Q: What does hybrid DFT (HSE06) give for InSiGe2C3N in Pm?
A: The calculated density is 5.755 g/cm3, the mean NN distance is 1.926 Å, the lattice constant a is 5.338 Å, the length of lattice vector b is 3.233 Å, the length of lattice vector c is 5.655 Å and the lattice angle β of the conventional cell is 90.38 degrees.

Q: What does MS1 give for Ru4WV5 in P4/mmm, No. 123?
A: The density of states within about 0.2 eV of the Fermi energy is 1.183 states/eV per atom.

Task: estimate the PET-OMAD-S+D3(BJ) (machine-learned potential) result for BiS2 in C2/m.
Answer: volume 24 Å3/atom

Task: estimate the OFR2 result for Fe2Pt5Ni2Si in P4/mmm.
Answer: magnetic moment per atom 0.9 μB/atom

Task: estimate the DFT (r2SCAN) result for TaTiZr4N6 in Amm2, No. 38 ((100)-plane biaxial strain: +1%).
Answer: density of states within about 0.4 eV of the Fermi energy 0.322 states/eV per atom, strain-induced change in total energy 3.981 meV atom⁻¹ and average in-plane normal stress (+ tensile, − compressive) 5.803 GPa

Task: estimate the HISS result for C6H4N2O4 in P21/c, No. 14 (under 3 GPa pressure).
Answer: electron band mass 1.87 m0

Q: What does HSE06@PBE give for Al4CO4 in Cmc21, No. 36 (uniaxially strained by +1% along [001])?
A: The calculated band gap is 5.1 eV.

Q: What does PBEsol+U give for SmAgS2 in R-3m, No. 166?
A: The density of states within about 0.2 eV of the Fermi energy is 1.155 states/eV per atom, the average electron speed at the Fermi level is 1.911 10⁵ m/s, the near-E_F spin polarization is 53.63 % and the max. atomic spin moment m_s is 5.388 μ_B.

Q: What does MACE-MPA-0 (machine-learned potential) give for Ag4BaSe3 in Cmcm, No. 63?
A: The bulk modulus B is 37 GPa.

Task: estimate the rVV10 result for Sn2VMo2Se10 in P-3m1.
Answer: density of states within about 0.4 eV of the Fermi energy 0.579 states/eV per atom, near-E_F spin polarization 25.40 % and max. atomic spin moment m_s 1.346 μ_B

Task: estimate the MACE-MPA-0 (machine-learned potential) result for Pt7W in Fm-3m, No. 225.
Answer: Voigt–Reuss–Hill shear modulus 81.25 GPa, VRH-averaged elastic modulus E 221.9 GPa, elastic stiffness constant C11 359.9 GPa, elastic stiffness constant C12 232.4 GPa, elastic stiffness constant C44 95.61 GPa and Voigt-Reuss-Hill Poisson ratio ν_VRH 0.365

Task: estimate the DFT (r2SCAN) result for CuNb7 in I4/mmm, No. 139.
Answer: volume 17 Å3/atom

Task: estimate the HSE12s result for TiZrSSe3 in Pm, No. 6 (uniaxially strained by +1% along [001]).
Answer: calculated band gap 0.6 eV

Task: estimate the DFT (r2SCAN) result for CoHoC in P42/mmc, No. 131.
Answer: calculated band gap 0.0 eV

Task: estimate the DFT (r2SCAN) result for NbTlBa2O6 in R-3, No. 148 (uniaxially strained by +1.6% along [0001]).
Answer: electron band mass 0.34 m0

Task: estimate the PBEsol+DMFT result for HfIrNi in Cmcm.
Answer: largest persistent d-electron local moment in the paramagnet 0.102 μ_B, largest instantaneous d-shell magnetic moment 1.038 μ_B and mass enhancement factor 1.258